Simulation summary

When the H_i-V_Zr associate in monoclinic ZrO2 (charge -3, atom: Zr with 7 O at 1.95 to 2.38 Å, 3.0 Å from the defect) is calculated with DFT-r2SCAN, the Bader charge of Zr (ground state) is 2.63 e and the change in the Bader charge of Zr (from the perfect crystal) is -0.03 e.

We ran DFT-r2SCAN on a Zr atom (bonded to 5 O at 1.95 to 2.23 Å and 1 N at 2.20 Å; 2.3 Å into the monoclinic ZrO2(010) from the electrode's outer plane) in a stack of TiN(001)–monoclinic ZrO2(010)–TiN(001) sandwich structure (remark: one small model of the interface; the stack has a lower, rebuilt form; the stack's own moments are left out) and found that its Bader charge of Zr (ground state) is 2.53 e and its gain of electrons on the atom with a core hole (in the bands within about 1 eV of the Fermi level) is 0.83.

We ran r2SCAN (VASP) on Zr_Ga at the ESF on the (111) plane in GaAs (F-43m, #216) (defect charge of +1) and found that its Bader charge of Zr (on the site nearest the fault plane) is 1.8 e, its shortest Zr-As distance (on the site nearest the fault plane) is 2.595 Å, its displacement of Zr off its site (on the site nearest the fault plane) is 0.09 Å, its Bader charge of Zr (far from the fault) is 1.7 e, its shortest Zr-As distance (far from the fault) is 2.593 Å and its displacement of Zr off its site (far from the fault) is 0.00 Å.

We ran r2SCAN on r2SCAN+rVV10 geometries on a Zr atom (bonded to 4 Cl, and to 3 O of the surface) of intact adsorbed ZrCl4 on amorphous Al2O3 with 7.2 OH per nm² (coverage 0.90 per nm²) (remark: one small patch, and a learned potential made the glass; the surface is metastable, as it has a lower form; a bond of the surface opens) and found that its Bader charge of Zr (ground state) is 2.51 e, its Bader charge of Zr (with the core hole, counting its charge) is 2.44 e and its adsorbate's gain of Bader electrons with the core hole (which overstates the charge transfer) is 0.34.

We ran DFT-r2SCAN on a Zr atom (bonded to 6 O at 1.99 to 2.35 Å; 2.9 Å into the orthorhombic Hf0.5Zr0.5O2 from the electrode's outer plane that the polarization points away from) in a stack of TiN(111)/o-Hf0.5Zr0.5O2/TiN(111) heterostructure with extra O at an areal density of 5.6 nm⁻² (remark: one small model of the interface; the oxide has a head-to-head domain wall) and found that its Bader charge of Zr (ground state) is 2.63 e.

We ran DFT-r2SCAN on the O_i-Si_Hf associate in HfZrO4 (Pc, #7) (polar orthorhombic, layer-by-layer Hf/Zr ordering on (001), defect charge 0) and found that its Bader charge of Zr (one atom 3.6 Å from the defect's centre) is 2.68 e, its Bader charge of O (mean over 2 atoms 3.8 Å from the defect's centre) is -1.32 e and its Bader charge of O (one atom 4.5 Å from the defect's centre) is -1.32 e.

We ran DFT-PBEsol on cleavage through a sheet of Zr on Co sites in the (0001) plane of Co (P63/mmc) (4.78 Zr per nm² or 1 per 4 primitive cells of the plane, neutral cell, cut between atomic planes 1.98 Å apart, with Zr in the crystal before cleaving) and found that its Bader charge of Zr is 1.26 e, its shortest Zr-Co distance is 2.457 Å, its magnetic moment of Zr is 0.26 μB and its expansion normal to the sheet is 0.26 Å.

We ran r2SCAN (VASP) on Zr on Ge's site at the intrinsic stacking fault on (111) in Ge (Fd-3m) (charge 0) and found that its Bader charge of Zr (on the site nearest the fault plane) is 1.4 e, its shortest Zr-Ge distance (on the site nearest the fault plane) is 2.587 Å, its displacement of Zr off its site (on the site nearest the fault plane) is 1.09 Å, its Bader charge of Zr (far from the fault) is 1.4 e, its shortest Zr-Ge distance (far from the fault) is 2.575 Å and its displacement of Zr off its site (far from the fault) is 0.94 Å.

When a Zr atom (bonded to 4 Cl, and to O of the surface) of intact adsorbed ZrCl4 on dehydrated amorphous SiO2 with strained, exposed Si sites and 1.4 free OH/nm² (θ = 0.69 nm⁻²) is calculated with r2SCAN on r2SCAN+rVV10 geometries (remark: one small patch, and a learned potential made the glass; the surface is metastable, as it has a lower form; at best metastable, as a reacted form is lower), the Bader charge of Zr (ground state) is 2.39 e, the Bader charge of Zr (with the core hole, counting its charge) is 2.33 e and the adsorbate's gain of Bader electrons with the core hole (which overstates the charge transfer) is 0.11.

When a Zr atom (bonded to 3 N and 5 C) of gaseous (cyclopentadienyl)tris(dimethylamido)zirconium (ZrCp(NMe2)3) (free molecule) is calculated with r2SCAN on r2SCAN+rVV10 geometries, the Bader charge of Zr (ground state) is 2.29 e and the Bader charge of Zr (with the core hole, counting its charge) is 2.16 e.

When a Zr atom (bonded to 4 O at 1.93 to 2.14 Å and 2 Pt at 2.78 to 2.93 Å; 2.3 Å into the amorphous ZrO2 from the electrode's outer plane) in a stack of amorphous ZrO2 between Pt(111) electrodes is calculated with DFT-r2SCAN (remark: one small model of the interface), the Bader charge of Zr (ground state) is 2.51 e and the gain of electrons on the atom with a core hole (in the bands within about 1 eV of the Fermi level) is 0.14.

When the V_In-Zr_In associate in bixbyite In2O3 (charge -2, on the In site with 6 O at 2.18 Å and the In site with 6 O at 2.13 to 2.23 Å, atom: Zr with 6 O at 1.98 to 2.26 Å, part of the defect) is calculated with DFT-r2SCAN, the Bader charge of Zr (ground state) is 2.62 e.

We ran r2SCAN on r2SCAN+rVV10 geometries on a Zr atom (bonded to 4 Cl, and to O and Ir of the surface) of intact adsorbed ZrCl4 on Ir(111)-(2×2) with 0.25 ML of O in fcc sites (θ = 0.98 nm⁻²) and found that its Bader charge of Zr (ground state) is 2.35 e, its Bader charge of Zr (with the core hole, counting its charge) is 2.12 e and its adsorbate's gain of Bader electrons with the core hole (which overstates the charge transfer) is 0.95.

We ran DFT-r2SCAN on Zr_Ru at the unstable stacking fault along the 1/3[-12-10] slip path on (10-10) in Ru (P6_3/mmc, #194) and found that its Bader charge of Zr (on the site nearest the fault plane) is 1.62 e, its distance from Zr to its nearest atom (on the site nearest the fault plane) is 2.566 Å, its Bader charge of Zr (far from the fault) is 1.57 e, its distance from Zr to its nearest atom (far from the fault) is 2.705 Å and its relaxation volume (far from the fault) is 6.9 Å³.

When zirconium on a nickel site at an antiphase domain boundary lying on (112) in NiAl (Pm-3m, #221) (R = 1/2[11-1]) is calculated with DFT-r2SCAN, the Bader charge of Zr (on the site nearest the fault plane) is 1.01 e, the distance from Zr to its nearest atom (on the site nearest the fault plane) is 2.558 Å, the Bader charge of Zr (far from the fault) is 0.85 e, the distance from Zr to its nearest atom (far from the fault) is 2.651 Å and the relaxation volume (far from the fault) is 16.9 Å³.

We ran r2SCAN on r2SCAN+rVV10 geometries on a Zr atom (in C6H18N3Zr; bonded to 3 N, and to 2 O of the surface) of the adsorbed product of the step O-H* + Zr(NMe2)4 → O-Zr(NMe2)3* + HNMe2 on hydroxylated m-HfO2(-111) with terminal and bridging OH coverages of 2.3 and 2.3 nm⁻² (θ = 0.76 nm⁻²) (remark: the product may have lower forms) and found that its Bader charge of Zr (ground state) is 2.43 e, its Bader charge of Zr (with the core hole, counting its charge) is 2.37 e and its adsorbate's gain of Bader electrons with the core hole (which overstates the charge transfer) is 0.39.

When vacancy-mediated Zr diffusion in TiAl3 (I4/mmm, #139) (on the Al sublattice, in a pair with one Al vacancy) is calculated with DFT-r2SCAN, the Bader charge of Zr (in the lowest state) is 0.80 e, the magnetic moment of Zr (in the lowest state) is 0.03 μB, the relaxation volume (in the lowest state) is 4.8 Å³, the shortest Zr-Ti distance (in the lowest state) is 2.82 Å and the shortest Zr-Al distance (in the lowest state) is 2.83 Å.

We ran r2SCAN+rVV10 on lone Zr atom on a one-layer-thick, defect-free h-BN membrane without a substrate (at its landing site) and found that its Bader charge of Zr is 0.41 e, its Hirshfeld moment of Zr is 3.11 μB, its net spin moment is 4 μB, its shortest Zr-N distance is 2.58 Å and its shortest Zr-B distance is 2.60 Å.

We ran r2SCAN on r2SCAN+rVV10 geometries on a Zr atom (bonded to 4 N) of gaseous tetrakis(dimethylamido)zirconium (Zr(NMe2)4) (isolated molecule) and found that its Bader charge of Zr (ground state) is 2.34 e and its Bader charge of Zr (with the core hole, counting its charge) is 2.23 e.

We ran r2SCAN on r2SCAN+rVV10 geometries on a Zr atom (bonded to 4 O) of gaseous tetramethoxozirconium (Zr(OMe)4) (free molecule) and found that its Bader charge of Zr (ground state) is 2.60 e and its Bader charge of Zr (with the core hole, counting its charge) is 2.66 e.

We ran r2SCAN on r2SCAN+rVV10 geometries on a Zr atom (in C7H13N2Zr; bonded to 2 N and 5 C, and to N of the surface) of the adsorbed product of the step N-Zr(C5H5)(NMe2)2* + NH3 → N-Zr(C5H5)(NH2)(NMe2)* + HNMe2 (earlier: ZrCp(NMe2)3 binds at N-H and loses NMe2 as HNMe2) on β-Si3N4(0001) with 6.0 NH2 and 6.0 NH per nm² (coverage 0.67 per nm²) (remark: the product may have lower forms) and found that its Bader charge of Zr (ground state) is 2.33 e, its Bader charge of Zr (with the core hole, counting its charge) is 2.23 e and its adsorbate's gain of Bader electrons with the core hole (which overstates the charge transfer) is 0.31.

When Zr adatom on free-standing graphene with a hexavacancy (one six-membered ring missing) whose 6 rim atoms are replaced by N (at its landing site) is calculated with r2SCAN+rVV10, the Bader charge of Zr is 1.77 e, the Hirshfeld moment of Zr is 1.37 μB, the net spin moment is 2 μB and the shortest Zr-N distance is 2.21 Å.

We ran r2SCAN on r2SCAN+rVV10 geometries on a Zr atom (bonded to 4 N) of intact adsorbed Zr(NMe2)4 on bare Mo(110) (coverage 0.89 per nm²) and found that its Bader charge of Zr (ground state) is 2.10 e, its Bader charge of Zr (with the core hole, counting its charge) is 1.74 e and its adsorbate's gain of Bader electrons with the core hole (which overstates the charge transfer) is 1.11.

When a Zr atom (bonded to 4 N, and to 3 Co of the surface) of intact adsorbed Zr(NEtMe)4 on bare CoSi2(111), ending in a Si-Co-Si trilayer (coverage 0.91 per nm²) is calculated with r2SCAN on r2SCAN+rVV10 geometries, the Bader charge of Zr (ground state) is 2.11 e, the Bader charge of Zr (with the core hole, counting its charge) is 1.77 e and the adsorbate's gain of Bader electrons with the core hole (which overstates the charge transfer) is 1.11.